{"formula": "Ti at the Σ9 (114)[1-10] symmetric tilt grain boundary in bcc Mo", "case": "substituting for Mo 2.1 Å from the boundary plane, one solute atom per 0.84 nm²", "xc": "r2SCAN", "remark": "this method missed its lab check", "E_seg vs. substitutional solute in bulk Mo (E_seg < 0: segregation favored) [eV]": 0.21}